Simulation summary

Task: estimate the r2SCAN result for a (001)-oriented surface of CrNi4 (I4/m) (5.2-Å-thick slab).
Answer: vacuum work function 4.64 eV

Q: What does WC give for a (11-20)-oriented slab of VTlF2 (≈10-Å-thick layer, indices in the ordered crystal's lattice basis)?
A: The vacuum work function is 2.79 eV.